Simulation summary

crystal, system, functional, remark, result
5-layer stack of H-MoTe2 in AbA CaC AbA CaC AbA stacking, "atomic planes listed from the bottom, A/B/C for anions and a/b/c for cations", r²SCAN+rVV10, not checked against measurements, interlayer binding energy per unit area per interface 21.63 meV/Å²; potential step (top vacuum minus bottom vacuum) 0.0 mV; perpendicular 2D polarization P⊥ (positive from bottom to top) 0.000 pC/m
PtSe₂/Ga₂S₃ heterobilayer with polar α-In₂Se₃-type Ga₂S₃, "1×1/1×1 stack, matching strain applied to the polar layer, its 6-fold side facing PtSe₂ and its polarization P pointing away", rev-vdW-DF2, not checked against measurements, interlayer binding energy Eb 19.87 meV/Å²; interlayer distance between facing atomic planes 2.780 angstrom; electrostatic potential step ΔV (upper minus lower vacuum) -1.245 V
an antiparallel bilayer of SnS2 on GaSe sliding from AbbA BaC to AbbA CbA stacking, "sites lettered from the bottom, anions in capitals, strained to a common lattice", LDA, not checked against measurements; the LDA lacks long-range dispersion, interlayer binding energy (in AbbA CbA stacking) 10.19 meV/Å²
"sliding α-In₂Se₃ vdW bilayer (outer cation planes fourfold coordinated, initial stacking AbBcA BaCcB, final stacking AbBcA CbAaC)", "+4% in-plane biaxial strain, sites labeled bottom to top, uppercase for anions and lowercase for cations", optB86b-vdW, "not checked against measurements; rough, as the gap is nearly or fully closed; sensitive to the choice of valence shells", interlayer binding energy Eb 20.71 meV/Å²; maximum interlayer shear stress 432 MPa
a 5-layer stack of WS2 in AbA CaC AcA BaB AbA stacking, "sites lettered from the bottom, anions in capitals", r²SCAN+rVV10, not checked against measurements, interlayer binding energy per unit area per interface 22.52 meV/Å²; potential step (top vacuum minus bottom vacuum) 109.7 mV; perpendicular 2D polarization P⊥ (positive from bottom to top) 0.971 pC/m
5-layer stack of BN in Ab Bc Cb Bc Cb stacking, "atomic planes listed from the bottom, A/B/C for anions and a/b/c for cations", r²SCAN+rVV10, not checked against measurements, interlayer binding energy per unit area per interface 21.40 meV/Å²; potential step (top vacuum minus bottom vacuum) 120.2 mV; perpendicular 2D polarization P⊥ (positive from bottom to top) 1.064 pC/m
"few-layer WSe₂ (N = 5, stacking order AbA BcB AbA BcB AbA)", "atomic planes listed from the bottom, A/B/C for anions and a/b/c for cations", LDA, not checked against measurements; the LDA lacks long-range dispersion, interlayer binding energy per unit area per interface 12.45 meV/Å²
WS₂/Ga₂S₃ heterobilayer with polar α-In₂Se₃-type Ga₂S₃, "2×2 on √3×√3 R30°, polar layer lattice-matched by strain and polarized toward WS₂, contact on its tetrahedral side", optB86b-vdW, not checked against measurements, interlayer binding energy Eb 18.29 meV/Å²; interlayer distance between facing atomic planes 3.370 angstrom; electrostatic potential step ΔV (upper minus lower vacuum) 1.327 V